According to HSE06, a Ga dangling bond (backed by three N) with added O near the interface of Al2SiO5 on GaN(0001) (0.8 Å into the GaN from interface 1, the Ga face, (0001), of GaN against Al2SiO5) (remark: one site in one model; a lower structure may be missing; the passivant also bonds to other atoms; includes a wider rearrangement of the stack; this method missed its lab check) has an ε(+1/0) − E_VBM, GaN of 0.14 eV and an ε(0/-1) − E_VBM, GaN of 0.66 eV.
According to rev-vdW-DF2, the SiCl3–Cl bond-breaking step SiCl4* → SiCl3* + Cl* on Si-terminated NbSi2(10-12) with 3.3 N(CH3)2 nm⁻² preadsorbed (slab cell with a surface area of 1.53 nm²) (remark: the search may have missed a lower arrangement of the layer) has a Si-Cl bond length in the transition state (breaking bond) of 2.14 Å, a transition-state imaginary-mode wavenumber with immobile slab atoms, sign dropped of 92 1/cm, a net Bader charge of the adsorbate at the transition state of -0.43 e and a ZPE correction to E_a,fwd of -0.02 eV.
At the ωB97X-D3(BJ) level, the insertion reaction GeH4 + SiF2 → GeH3SiHF2 in the gas phase shows a Ge–H distance in the product (broken bond) of 3.29 Å, a Mayer bond order between the formerly bonded Ge and H atoms in the product of 0.00, a newly formed Ge–Si bond distance in the product of 2.36 Å, a MBO of the newly formed Ge–Si bond in the product of 0.96, a newly formed Si–H bond distance in the product of 1.48 Å and a MBO of the newly formed Si–H bond in the product of 0.94.
According to HSE06 (partly with r2SCAN force constants) + T-matrix and Boltzmann transport, the point defect H_As in InAs (neutral, off-site H, vacancy–interstitial-like, defect concentration 1×10²⁰ cm⁻³) (remark: the same calculation in r2SCAN missed its lab check; from a small supercell, whose images affect the defect strongly) has an average defect scattering rate of 0.5 THz phonons from mass contrast alone of 0.022 ns⁻¹, an average defect scattering rate of 1 THz phonons from mass contrast alone of 0.41 ns⁻¹, an average defect scattering rate of 1.5 THz phonons from mass contrast alone of 3.8 ns⁻¹ and an average defect scattering rate of 2 THz phonons from mass contrast alone of 14 ns⁻¹.
According to r2SCAN+rVV10 with PBEsol's Born charges and ε∞, anatase TiO2:V,Li (3 V and 1 Li at Ti sites, 16-formula-unit cell) (lowest-energy configuration found, relaxed to zero stress, space group P1, parent anatase axes with a ≤ b, single domain at 0 K and constant strain) (remark: this method missed its lab check; the cell is polar, so this may be a frozen ferroelectric's response) has an average static permittivity ⟨ε_s⟩ of 54.3, an ε_a(0) of 66.8, a static dielectric constant along b of 68.2 and a total (ionic + electronic) dielectric constant in the c direction of 27.8.
At the r2SCAN on HSE06 geometries level, the point defect Cr_Al in alpha-Al2O3 (charge -1, spin 2, about C1 symmetry, nucleus: Al with 6 O at 1.86 to 1.99 Å, 3.46 Å from the atom with the most spin) (remark: the isotropic part lacks core polarization) shows an isotropic ²⁷Al HFCC of 3.13 MHz and a ²⁷Al dipolar hyperfine coupling b (A_∥ = a_iso + 2b) of 0.59 MHz.
According to rev-vdW-DF2, subsurface interstitial P under the Pt(111) surface (2.1 P atoms/nm², most stable site 2.15 to 4.3 Å deep) (remark: a whole plane shifted sideways, so it may depend on the slab's size) has a ν_min(P) (lowest of 3 modes, fixed host) of 263 1/cm, a middle of the three vibrational frequencies of P (host atoms fixed) of 309 1/cm and a highest of the three vibrational frequencies of P (host atoms fixed) of 467 1/cm.
According to HSE06 on r2SCAN geometries, cubic BAs (space group F-43m) (under (001)[100] shear, all other stress components relaxed) (remark: the same calculation in r2SCAN missed its lab check; a rough estimate, from a coarse k-mesh) has a theoretical shear strength estimated at the r2SCAN peak-stress strain of 40.2 GPa.
According to PBEsol on HSE06 geometries, the B_Si-Ge_Si complex in β-Si3N4 (charge 0, spin 1/2, about Cs symmetry, nucleus: Ge with 4 N at 1.81 to 1.89 Å, part of the defect, 1.89 Å from the atom with the most spin) has a germanium-73 quadrupole coupling constant (QCC) of 11.9 MHz and a local spin population from Voronoi analysis of -0.002 electrons.
According to LC-ωPBE-D3(BJ)/SMD//B3LYP-D4, the aqueous cleavage of the Hf-N bond of Hf(NH2)3-NHHf(NH2)3 (a cluster model of a nitrogen-rich nitride of Hf) by H3PO4 (3 further explicit waters, etchant at 1 mol/L, a path on which the metal first binds the new group) (remark: this method missed its lab check; the metal has fewer neighbors than in many solids, so may react far more easily than its film; the metal may hold too few waters; ωB97M-V's barriers on metals are below measured ones; forms with a further bridge, which can be much lower, were left out) has an activation free energy at 25 °C (largest rise from the reactants or any earlier minimum, on or off the pathway) of 79.1 kJ mol⁻¹ and a log10 of the reaction rate per bond in 1/s from the Eyring equation at 25 °C with 1 M etchant of -1.1.
At the r2SCAN+rVV10 level, a short-circuited Mo(110)/HfO2(001)/Mo(110) capacitor with a polar Pca2_1 film (8 cation planes thick, bcc Mo strained to fit the film, abrupt single-domain model, polarization counted from cubic fluorite, with 1/2 O removed and 1/2 N added for each outermost cation at its top interface, polarized toward the top interface, planes counted from the interface that the polarization points away from) (remark: not checked against measurements) shows an average Bader charge of the cations in cation plane 7 of 2.64 e and an average Bader charge of the cations in cation plane 8 of 2.24 e.
According to ωB97M-V//ωB97X-D3(BJ), the gas-phase protolysis Pt(CH3)3Cp + CH3CH2OH → Pt(CH3CH2O)(CH3)2Cp + CH4 has an Eckart tunnelling correction κ for the highest-energy TS at 100 °C of 4, an Eckart tunnelling correction κ for the highest-energy TS at 200 °C of 2.2, an Eckart tunnelling correction κ for the highest-energy TS at 300 °C of 1.7 and an Eckart tunnelling correction κ for the highest-energy TS at 400 °C of 1.4.
At the HSE06 (relaxed in HSE06) level, N on O's site in amorphous Ga-Zn oxide (Ga:Zn = 2:1) (at an O site originally bonded to Ga at 1.80 Å, Ga at 1.84 Å, Zn at 2.13 Å) (remark: a learned potential made the glass; not checked against measurements, and a related check on crystals missed; one site in one model; includes a lasting rearrangement of the glass) shows an effective Hubbard correlation energy U of the defect of 0.03 eV.
According to HSE06, Ag_i diffusion in argutite (GeO2) (path: the lowest for long-range travel along one line, charge +1) (remark: a rival form or path lies close; not checked against measurements) has a ΔP_min, lowest principal value of the transition-state elastic dipole tensor less the orientational average of the ground-state one (P > 0 for expansion) of -5.0 eV, a ΔP_2 (ΔP_1 ≤ ΔP_2 ≤ ΔP_3), principal values of the saddle-point elastic dipole minus the orientation-averaged ground-state dipole, positive = expansive of 1.2 eV and a highest principal value of the activation elastic dipole tensor (saddle point minus orientation-averaged ground state, positive for expansion) of 9.4 eV.
At the r2SCAN + harmonic transition-state theory level, DB_Si (back-bonded to 1 Ge + 1 O + 1 Si) in the near-interface region of SiO2/Si0.5Ge0.5(001) with Si0.5Ge0.5 strained in plane to Si (0.7 Å into the Si0.5Ge0.5 from interface 2, total charge 0, reaction: Si-H → bare Si + H on a nearby anion) (remark: one path at one site in one model; only H's modes are counted; no tunnelling; the same calculation in HSE06 missed its lab check) shows a KIE (k_H/k_D) of the forward reaction at 125 °C of 2.1, a KIE (k_H/k_D) of the forward reaction at 400 °C of 1.7, a hydrogen/deuterium rate ratio of the back reaction at 125 °C of 4.2 and a hydrogen/deuterium rate ratio of the back reaction at 400 °C of 2.4.
At the DD-RSH-CAM + a hydrogenic model with r2SCAN's band mass level, the point defect B_Sr in Aurivillius-phase Ta2Bi2SrO9 (space group Cmc2_1) (remark: this method missed its lab check) shows an ε(+1/0) − E_v of 4.43 eV and an E_c − ε(+1/0) of 0.00 eV.